Computed values

monoclinic Mg3WO6 (magnesium tungsten oxide) [P2_1/c, #14], (010) surface / r2SCAN / surface energy 1.3 J/m2
ferberite (FeWO4) [P2/c], start: r²SCAN / G0W0 from r²SCAN / band gap by G0W0 from r2SCAN 1.15 eV / least direct gap within one spin by G0W0 from r2SCAN 1.17 eV / splitting of the conduction edge between the spins by G0W0 from r2SCAN 0.00 eV / splitting of the valence edge between the spins by G0W0 from r2SCAN 0.00 eV
Cr3Si-type Ti3Hg / r2SCAN / chroma C* 9 / lightness L* 82 / redness a* 0.00 / yellowness b* 9 / least plasma energy over polarisations 2.19 eV / ratio of the second-greatest to the greatest of the three principal plasma energies 0.93
monoclinic ScOF [P21/c] / HSE06 with independent particles, at long wavelengths / long-wave birefringence by independent particles on HSE06's bands 0.095 / long-wave refractive index by independent particles on HSE06's bands 1.77
zircon-type scandium phosphate [I4_1/amd, #141] / r²SCAN with independent particles and HSE06's gap, where absorption reaches 1 per μm (remark: by direct transitions alone, 0.31 eV above the indirect gap) / photon energy at which absorption reaches 1 per μm 7.01 eV
tetragonal germanium disulfide (GeS2) [I-42d, #122] / Boltzmann equation in r²SCAN / ratio of the best direction's lattice thermal conductivity to the worst's at 300 K by the Boltzmann equation in r2SCAN 1.37 / lattice thermal conductivity in its worst direction at 300 K by the Boltzmann equation in r2SCAN 6.55 W/(m K) / mean width of the phonons, as a share of their frequency, in r2SCAN at 300 K 0.6 % / mean lattice thermal conductivity at 300 K by the Boltzmann equation in r2SCAN 7.36 W/(m K)
half-Heusler HfNiSn [F-43m] / HSE06 with spin-orbit coupling, on the junction's k-mesh / calculated band gap of the junction's crystal, with spin-orbit coupling 0.40 eV
rhombohedral YZrN2 (yttrium zirconium nitride) [R-3m, #166] / Meep, on r²SCAN / contrast of the mask's dense lines 99.8 % / mask's difference in best focus between two pitches 13.1 nm
tetragonal Th-Ag-Sn compound ThAgSn2 [I4/mmm, #139] / r²SCAN+rVV10 / shear modulus 40 GPa / Young's modulus 104 GPa
orthorhombic holmium nickelate (HoNiO3) [Pnma, #62], (001) surface / r2SCAN / work function 5.6 eV
La2NiRhO6 [P21/c] / r2SCAN / bulk modulus 167 GPa
CaY2Ge4O12 [Cmme] / HSE06 / calculated band gap 5.3 eV
tetragonal Ca3Ni2O6 (calcium nickel oxide) [I4/mmm, #139] / r2SCAN / calculated band gap 0.0 eV
triclinic Mg5O2(AsO4)2 [P-1, #2], without spin polarization / r²SCAN+U / bulk modulus 70 GPa
ikunolite (Bi4S3), (0001) surface / r²SCAN+D4 / surface energy 0.2 J/m2
tetragonal pentaniobium trisilicide (Nb5Si3) [I4/mcm, #140], (301) surface / r2SCAN / surface energy 2.5 J/m2